Calculated properties

Calculations on the (100) surface of BaSi in Cmcm (7.4 Å film) with PBEsol yield an electron work function of 3.09 eV.
With PBE, we obtain for neutral O at an interstitial site in 1T-palladium ditelluride (27-atom cell, Te-rich) (remark: doubtful: it includes the strain energy of another functional's geometry) a ΔE_f of 1.00 eV.
Calculations on a (001)-oriented surface of rock-salt magnesia (12.6 Å film) with PBE+D3 yield a calculated minimum direct band gap of 3.962 eV. When bulk MgO (rock-salt, Fm-3m) is measured, the band gap is 7.8 eV (approximate).
Calculations on SnSi5Ge2C4 in Pm, monoclinic with r²SCAN yield an average volume per atom of 15.0 Å³/atom.
Calculations on hexagonal rhodium monoboride with PBEsol yield a density of states within about 0.2 eV of the Fermi energy of 0.132 states/eV per atom.
Calculations on HfZrGe2O8 in I-4m2, tetragonal with HSE06@PBE yield a calculated electronic band gap of 6.21 eV.
With r2SCAN+D3(BJ), we obtain for a 2D sheet of ordered In0.5Ga0.5S in R3m, rhombohedral (1 layer) (remark: doubtful) a VBM depth below vacuum of 6.80 eV.
With LDA, we obtain for a neutral Na vacancy (site 2 of 2) in Na2Zn3Te4 in P-43m (36-atom cell, from the pure elements) a ΔE_f of 1.55 eV.